## zincblende gallium phosphide (F4̄3m, cubic), H–vacancy defect pair (Hᵢ–Vac_P), charge +1, spin 1/2, about Cs symmetry, nucleus: P with 4 Ga at 2.34 to 2.36 Å, 2.34 Å from the atom with the most spin
DD-PBE0 on HSE06 geometries results
remark: this charge is never the stable one
Voronoi spin population of the atom: 0.065 electrons